Cs4Au2HCl [P2/m] | r2SCAN (remark: doubtful) | mean electron mass: 0.58 electron masses
C3N3Ti5W [P4mm, no. 99], on the lattice of HfTi5C3N3 | HSE06 | theoretical band gap: 0.00 eV
STe5Zr3 [P3m1, no. 156] | r²SCAN+rVV10 | density of states within about 0.2 eV of the Fermi level: 0.199 states/eV per atom | shear modulus (Hill average): 19.86 GPa | Young's modulus (Hill average): 48.30 GPa | elastic constant C11: 81.58 GPa | elastic constant C12: 17.42 GPa | elastic constant C13: 10.72 GPa
Ti4MoCu3 [P4/mmm] | PBEsol | density: 6.897 g/cm³ | mean distance to the nearest neighbour: 2.648 Å | lattice constant a: 3.113 Å | lattice constant c: 11.88 Å | mean distance from the Cu site to its 8 nearest neighbours: 2.657 Å
Ba4SSe3 [Pmmm, no. 47] | r²SCAN+D3(BJ)-ATM | mean electronic relative permittivity: 4.694 | long-wavelength refractive index (mean over directions): 2.167
Nb4Mo [I4/m], +1% biaxial strain in the (001) plane | PBEsol | lowest optical phonon at the zone centre (negative if imaginary): 165.9 cm⁻¹
PTa [I4_1md, no. 109], -3.6% uniaxial strain along [001], other dimensions held | PET-MAD-S 1.6 (machine-learned potential) | lowest optical phonon at the zone centre (negative if imaginary): 139.3 cm⁻¹
Al2BInN4 [P-42m, no. 111], +2% biaxial strain in the (001) plane | PBEsol | theoretical band gap: 1.75 eV